Calculated properties

Mg4CdSe5 (R3m), temperature: 300, mass of: Cd, mass: 24.3 / Boltzmann equation in the hybrid HSE06, with Cd's mass set to 24.3 / average κ$_L$ at 300 K (HSE06 BTE, one element's mass modified): 16.63 W/mK / phonon thermal conductivity κ$_{ph}$ in the best heat-conducting direction at 300 K from HSE06 Boltzmann transport, with the mass of one atomic species altered: 18.03 W/mK / lowest directional κ$_L$ at 300 K from the HSE06 phonon Boltzmann transport equation with one element's mass modified: 13.82 W/mK / ratio of maximum to minimum directional lattice thermal conductivity at 300 K from the Boltzmann transport equation with HSE06 and a modified atomic mass for one element: 1.30 / isotopically pure κ$_{lat}$ at 300 K (orientational average, phonon BTE, HSE06, mass substitution on one element): 17.73 W/mK / mean frequency-normalised phonon broadening at 300 K from HSE06 Boltzmann transport with one element's atomic mass artificially changed: 0.89 %
sulvanite-type Cu3TaS4 (P-43m), temperature: 300, mass of: Cu, mass: 16.0 / Boltzmann equation in the hybrid HSE06, with Cu's mass set to 16 / average κ$_L$ at 300 K (HSE06 BTE, one element's mass modified): 7.88 W/mK / phonon thermal conductivity κ$_{ph}$ in the best heat-conducting direction at 300 K from HSE06 Boltzmann transport, with the mass of one atomic species altered: 7.88 W/mK / lowest directional κ$_L$ at 300 K from the HSE06 phonon Boltzmann transport equation with one element's mass modified: 7.88 W/mK / ratio of maximum to minimum directional lattice thermal conductivity at 300 K from the Boltzmann transport equation with HSE06 and a modified atomic mass for one element: 1.00 / isotopically pure κ$_{lat}$ at 300 K (orientational average, phonon BTE, HSE06, mass substitution on one element): 7.91 W/mK / mean frequency-normalised phonon broadening at 300 K from HSE06 Boltzmann transport with one element's atomic mass artificially changed: 2.64 %